{"compound": "orthorhombic Mn2Cu", "space_group": "Immm, no. 71", "method": "DFT-r2SCAN", "net magnetic moment [μB per atom]": 0.00}
{"compound": "monoclinic Sb2O3", "space_group": "C2/c, no. 15", "method": "r2SCAN+U+rVV10", "net magnetic moment [μB per atom]": 0.00}
{"compound": "cubic SiO2", "space_group": "Pn-3m, no. 224", "method": "DFT-r2SCAN", "shear modulus [GPa]": 147, "Young's modulus [GPa]": 380, "measured": "SiO2 (amorphous, fused quartz): shear modulus 31 GPa (293 K); SiO2 (amorphous, vitreous): Young's modulus 73 GPa (298 K)"}
{"compound": "tetragonal FeNi2Cu", "space_group": "P4/mmm, no. 123", "system": "double counting: fixed, bands: r2scan, kelvin: 600", "method": "r2SCAN+DMFT at 600 K with a fixed double counting", "magnetic ions' share of the states at the poorer edge of the gap by DMFT, taken as 0 if there is no gap or a wide band sets it [%]": 0.00, "mean lasting moment of the Fe atoms by DMFT [μB]": 2.53}
{"compound": "monoclinic Pb2S", "space_group": "C2/m, no. 12", "method": "r2SCAN+rVV10", "density [g/cm³]": 8.90, "energy above competing phases [meV/atom]": 42, "cohesive energy [eV/atom]": 3.50, "states at Fermi level [per eV per atom]": 0.21}
{"compound": "rhombohedral MoF4", "space_group": "R-3, no. 148", "method": "r2SCAN+U+rVV10", "net magnetic moment [μB per atom]": 0.00}
{"compound": "tetragonal LaYGa2O6", "space_group": "I41, no. 80", "method": "DFT-r2SCAN", "formation energy [eV per atom]": -2.99}
{"compound": "monoclinic Bi2CrSbS6", "space_group": "P21/m, no. 11", "method": "r2SCAN+rVV10", "remark": "the magnetic order is undecided", "largest atomic moment [μB]": 2.78, "magnetisation [T]": 0.16, "lead of parallel spins over the best other order [meV per magnetic atom]": 0.0}
{"compound": "AlCO2N", "space_group": "C2/c", "method": "DFT-HSE06", "theoretical least direct gap [eV]": 3.24}
{"compound": "triclinic MgFe2(CO3)4", "space_group": "P-1, no. 2", "method": "r2SCAN+U", "net magnetic moment [μB per atom]": 0.00}
{"compound": "CuHfF2", "space_group": "P-4", "method": "DFT-r2SCAN", "remark": "the magnetic order is undecided", "net magnetic moment [μB per atom]": 0.01}
{"compound": "monoclinic Y2MnBBi", "space_group": "P2/c, no. 13", "method": "r2SCAN+rVV10", "density [g/cm³]": 6.98, "energy above competing phases [meV/atom]": 69, "cohesive energy [eV/atom]": 4.82, "states at Fermi level [per eV per atom]": 0.46}